First-principles data

We ran DD-PBE0 on r2SCAN+rVV10 geometries on Ca-substituted rutile TiO₂ (8-f.u. supercell, 2 Ca_Ti, 2 oxygen vacancies) (lowest arrangement found, stress-free, space group Ima2) (remark: not checked against measurements; the rutile cell is probably only metastable; the rutile cell is partly reconstructed) and found that its calculated band gap is 4.49 eV.
We ran HISS on F on O's site in amorphous In-Zn oxide (In:Zn = 1:3) (at an O site originally bonded to Zn at 1.92 Å, Zn at 1.96 Å, Zn at 1.99 Å, Zn at 2.02 Å) (remark: a learned potential made the glass; not checked against measurements; one site in one model; includes a lasting rearrangement of the glass) and found that its reaction energy of filling the O vacancy (negative if favourable) (from ½F2, charge 0 when empty and +1 when filled, Fermi level at the conduction band minimum) is -5.36 eV and its reaction energy of filling the O vacancy (negative if favourable) (from ½F2, charge +2 when empty and +1 when filled, Fermi level at the conduction band minimum) is -5.32 eV.
We ran r2SCAN on substitutional Cu at the Rh site of the Σ5 (310)[001] symmetric tilt grain boundary in CsCl-type RhAl (energetically preferred site, 0.84 nm² of boundary area per solute atom) and found that its shortest Cu-Al distance from the solute is 2.49 Å, its shortest Cu-Rh distance from the solute is 2.52 Å, its Bader charge of the Cu solute is -0.68 e and its Voronoi volume of the Cu solute is 14.2 Å³.
We ran r2SCAN+rVV10 on r2SCAN geometries on an interstitial La in fluorinated silica glass (SiOF) containing 7% F (defect charge +1, E_F at mid-gap, mean over cells (lowest-energy site in each)) (remark: not checked against measurements; the glass is a bond-switching model) and found that its solution energy (against bulk La) is -1.71 eV and its solution energy (against a free La atom) is -5.92 eV.
When an O atom (bonded to 2 In and 1 Ga; 2.92 Å from the defect) at an O vacancy holding one H (charge -1; as H on metal; the missing O was bonded to 4 In; nearest metals In at 2.1 Å, In at 2.3 Å, In at 2.3 Å, In at 2.6 Å and Ga at 3.1 Å) in amorphous InGaO_x (In/Ga = 1/1) is calculated with r2SCAN (remark: such values missed their lab check; a learned potential made the glass; it may ionize in a larger cell; metals trap two of the electrons, and in HSE06 such forms are almost never as stable as charge +1; the sign means little, as η is near 1), the quadrupole coupling C_Q of ¹⁷O is -3.21 MHz and the field-gradient asymmetry η is 0.98.
When the reaction MoCl5 → MoCl4* + Cl* at a full inhibitor layer of 1-hexyne (bound by BuCCH → C6H9* + ½ H2; 5.6 per nm²) on clean (100)-oriented TiN surface (1.78 nm² surface unit cell, gas-phase pressure of 10 Pa) is calculated with transition-state theory on rev-vdW-DF2//r2SCAN+rVV10 (remark: not checked against measurements; from a constrained structure, not a true saddle; the inhibitors move aside, over an unknown barrier; the rate leaves out the wait in a deeper state, so may be far too fast; the top may be a constrained point on the way into the layer; with estimated vibrations), the log10 of the reverse rate constant in s⁻¹ (400 °C) is -6.9 and the log10 of the reaction probability per collision (400 °C) is -7.9.
When an In atom (bonded to 6 O at 2.08 to 2.54 Å) in a-InGaZnO₄ (low density, 5.24 g/cc) (no defects, quench #5) is calculated with r2SCAN with semicore states (remark: such values missed their lab check, which had only other elements; a learned potential made the glass), the quadrupole coupling C_Q of ¹¹⁵In is 177 MHz.
We ran LDA on Sb-doped monoclinic ZrO₂ (P21/c) with Sb on 18.8% of cation sites and charge-compensating vacancies on 4.69% of O sites (zero stress, one Zr₂₆Sb₆O₆₁ special quasirandom structure (SQS)) (remark: not checked against measurements) and found that its calculated band gap (counting any defect levels) is 1.71 eV.
When the AB-type thermal ALD process for Ir on Ir(111) (A = [Ir(chd)(EtCp)], B = O₃) (doses: 10 Pa for 2 s then 100 Pa for 10 s, with 5 s purges, chd: 1,3-cyclohexadiene) is calculated with a mean-field microkinetic model on optB88-vdW//rev-vdW-DF2 (worse than guessing on published processes) (remark: this model missed its lab check; the model has no sink for the precursor's carbon, so any that stays limits growth; saturation is unsure, as dense layers rebuild the surface; self-limited growth), the net Ir growth per cycle (300 °C) is 1.2 atoms/nm².
When NHNH adsorbed on the Mo (111) facet is calculated with r2SCAN+rVV10//rev-vdW-DF2 (remark: the same calculation in rev-vdW-DF2 missed its lab check on binding energies), the harmonic free energy of adsorption at 10 Pa (200 °C) is -2.01 eV, the harmonic free energy of adsorption at 10 Pa (300 °C) is -1.76 eV and the harmonic free energy of adsorption at 10 Pa (400 °C) is -1.50 eV.
When the gas-phase dissociative electron attachment e⁻ + TMDSO → (CH3)2SiHOSiH(CH2)CH3⁻ + H (parent molecule: 1,1,3,3-tetramethyldisiloxane) is calculated with ωB97M-V//ωB97X-D3(BJ) (remark: not checked against measurements), the thermochemical threshold energy at 0 K is 2.94 eV.
We ran HSE06-D3(BJ)//r2SCAN+rVV10 on the reaction La* + SiBr4(g) → [1 Si in La's place, with 1 Br adsorbed]* + LaBr3(g) at a top La atom (originally bonded to 6 O) on clean (0001) face of hexagonal-phase La₂O₃ (1.20 nm² slab cell) (remark: not checked against measurements) and found that its reaction energy of the conversion is -1.80 eV.
When O-for-N substitution in the TiN(001)/a-Al₂O₃/TiN(001) stack (excess O: 5.2 nm⁻²) (electrode side of interface 1, 4.3 Å from the interface, 6 Ti neighbours, 8.6×10¹³ /cm²) is calculated with PBEsol (remark: one site in one model), the Bader charge of the O atom is -1.41 e.
When an O atom (bonded to 2 Si at 1.59 to 1.65 Å with an angle of 161°; 0.8 Å into the amorphous SiO2 from the interface) in a stack of model 2 of an amorphous HfO₂ film on amorphous SiO₂ is calculated with r2SCAN ΔSCF on HSE06 geometries (remark: atoms' shifts narrowly missed their lab check; one small model of the interface; includes this model's interface dipole), the core-level O 1s binding-energy shift (relative to the mean line inside the amorphous HfO2) is 1.52 eV.
When Co interstitial impurity inside a free-standing trigonal-prismatic (2H) MoTe₂ monolayer is calculated with HSE06 (remark: such sites, shapes and spins missed their lab check), the net spin moment (charge 0) is 1 μB, the distance from the Co atom to its nearest neighbour, Mo (charge 0) is 2.35 Å, the Bader charge of the Co atom (charge 0) is -0.05 e, the distance from the Co atom to its nearest neighbour, Mo (charge -1) is 2.42 Å, the Bader charge of the Co atom (charge -1) is 0.15 e and the distance from the Co atom to its nearest neighbour, Mo (charge -2) is 2.43 Å.
When an isolated pair of neutral La and Os atoms (lowest electronic state found, classical scattering by the repulsive part of the potential, Os striking La at rest, by laboratory energy) is calculated with scalar-relativistic r2SCAN (remark: not checked against measurements), the nuclear stopping cross section (at 237 eV) is 615 eV Å², the nuclear stopping cross section (at 711 eV) is 1280 eV Å², the nuclear stopping cross section (at 2369 eV) is 2560 eV Å² and the nuclear stopping cross section (at 7108 eV) is 4350 eV Å².
We ran r2SCAN on Cl at the Ir/TiN coincidence phase boundary with (111) planes facing each other and N-terminated TiN (lowest-energy site, one solute atom per 1.02 nm², 16:13 surface unit cell match, twist angle 13.9°, TiN strain 0.8% and 0.8%) (remark: an idealized interface, with no sites tried inside the TiN) and found that its shortest Cl-Ir distance from the solute is 2.23 Å, its shortest Cl-N distance from the solute is 2.26 Å, its Bader charge of the Cl solute is -0.34 e and its Voronoi volume of the Cl solute is 20.8 Å³.
We ran r2SCAN+rVV10//rev-vdW-DF2 on the reaction SiH2* → SiH* + H* on Si-terminated Mo5Si3(110) (remark: not checked against measurements) and found that its reaction energy (each species adsorbed separately) is -0.38 eV.
When gaseous TeHBr (name: bromohydridotellurium) is calculated with ωB97M-V//ωB97X-D3(BJ), the change in the cation's energy on relaxing from the neutral's geometry is -0.05 eV and the change in the anion's energy on relaxing from the neutral's geometry is -1.02 eV.
When bis(tert-butylimido)bis(dimethylamido)molybdenum adsorbed on a full inhibitor layer of acetic acid (bound by AcOH → C2H3O2* + ½ H2; 7.4 per nm²), less one molecule per cell, on clean W(110) surface (in-plane cell area 1.48 nm²) is calculated with r2SCAN+rVV10 (remark: not checked against measurements), the molecular adsorption energy (negative if bound) is -0.61 eV.
We ran PBEsol on HfO₂:Er (Pca2₁, 6.25% cation-site substitution, 1.56% of O sites vacant for charge balance) (zero stress, single Hf₃₀Er₂O₆₃ SQS cell, homogeneous polarization switching with polar and spacer layers interchanged) (remark: the same calculation in r2SCAN+rVV10 missed its lab check; another path to the same state is lower; real films switch at far lower fields) and found that its intrinsic coercive field from the path's steepest slope (forward) is 16.8 MV/cm and its intrinsic coercive field from the path's steepest slope (backward) is 14.5 MV/cm.
We ran HISS on an N dangling bond (backed by three Ga) near the interface of SiO2 on the polar faces of GaN (0.9 Å into the GaN from interface 2, the N face, (000-1), of GaN against SiO2, total charge 0, reaction: N• + H2 → N-H + H) (remark: one path at one site in one model; not checked against measurements) and found that its energy of the initial state relative to the neutral dangling bond alone and H2 in the gas is 0.01 eV, its energy of the final state relative to the neutral dangling bond alone and H2 in the gas is -0.47 eV and its reaction energy from separated reactants to separated products is -0.48 eV.
We ran PBE0-D3(BJ)//ωB97X-D3(BJ) on gaseous Mo(MeCp)(CO)2 (name: dicarbonyl(methylcyclopentadienyl)molybdenum) and found that its vertical ionization energy is 7.06 eV.
We ran PBE0-D3(BJ)/SMD//B3LYP-D4 on H₂SO₄-mediated Zr–O bond scission in the ZrO₂ model cluster Zr(OH)₃-OZr(OH)₃ in water (microsolvated by 3 additional H2O, c(preassociated etchant) = 1 mol/L, entering ligand first adds to the metal center) (remark: this method missed its lab check; the metal has fewer neighbors than in many solids, so may react far more easily than its film; the metal may hold too few waters; ωB97M-V's barriers on metals are below measured ones; forms with a further bridge, which can be much lower, were left out) and found that its Gibbs energy barrier at 25 °C (largest rise from the reactants or any minimum reached first) is 42.7 kJ/mol and its log10 of the Eyring rate per bond in s⁻¹ (25 °C, 1 mol/L of preassociated etchant) is 5.3.